- the gas-phase ligand exchange Ir(acac)(CO)2 + BCl3 → IrCl(CO)2 + BCl2OC(CH3)(CHC(CH3)(O)), acac: acetylacetonate: PW6B95-D3(BJ)//ωB97X-D3(BJ) (remark: not checked against measurements) transition-state enthalpy at 298 K (relative to the separated reactants, singlet path, step 2 of 2) -13.9 kJ/mol
- gaseous MoMeCl4, name: tetrachloro(methyl)molybdenum: binary-encounter-Bethe (BEB) theory on Hartree-Fock orbitals with an ωB97M-V threshold (remark: not checked against measurements; Hartree-Fock's electronic state may differ from DFT's) electron-impact ionization rate coefficient (Maxwellian electrons, kT = 2 eV) 2.9e-16 m³/s, electron-impact ionization rate coefficient (Maxwellian electrons, kT = 3 eV) 2.9e-15 m³/s, electron-impact ionization rate coefficient (Maxwellian electrons, kT = 5 eV) 2.2e-14 m³/s, electron-impact ionization rate coefficient (Maxwellian electrons, kT = 10 eV) 1.2e-13 m³/s
- the gas-phase dissociation AlH(NHMe) → Al(NHMe) + H: B2GP-PLYP-D3(BJ)//ωB97X-D3(BJ) (remark: not checked against measurements) bond dissociation energy at 0 K 1.77 eV
- w-AlN, Cl_N, energetically preferred configuration in each charge state: HSE06 (remark: not checked against measurements) relaxation volume (charge +2, Fermi level at the valence band top) 11.8 Å³, relaxation volume (charge +2, Fermi level at the conduction band bottom) 25.8 Å³, slope of the formation energy with tensile biaxial strain in the (001) plane (charge +2, Fermi level at the valence band top) -61 meV/%, slope of the formation energy with tensile strain under uniaxial stress along [100] (charge +2, Fermi level at the valence band top) -22 meV/%
- atomic C adlayer on Si/Ti-terminated Ti5Si3(0001), slab area 1.44 × 10⁻¹⁴ cm² per cell: RPBE//rev-vdW-DF2 (remark: not checked against measurements; its magnetic state may differ from rev-vdW-DF2's) mean formation energy per adsorbate (2.1 per nm², against CH4(g) and H2(g)) -0.79 eV
- a-Y2O3, reaction Y-O + H2O → Y-OH + H-O of one molecule with one Y-O bond, breaking one 2.32 Å bond, chosen for its low saddle-point energy, between an attacked Y with 6 O ligands and a leaving O linking 3 Y at 96° and 131° to the bond: PBE0-D3(BJ) on r2SCAN+rVV10 geometries (remark: a learned potential made the glass) theoretical gap of the cell at Γ (before the molecule comes) 5.98 eV
- gas-phase dipolar dissociation e⁻ + Ge(O)H2 → GeH2⁺ (ion–neutral complex) + O⁻ + e⁻: PBE0-D3(BJ)//ωB97X-D3(BJ) (remark: not checked against measurements) thermochemical threshold energy at 0 K 11.87 eV
- monoclinic O2Zr in P2_1/c, Zr_i, charge +1, spin 1/2, about C1 symmetry, nucleus: Zr with 7 O at 2.13 to 2.44 Å and 2 Zr at 2.57 to 2.76 Å, part of the defect and with the most spin: PBEsol on HSE06 geometries net spin on the atom (in its Voronoi cell) 0.314 electrons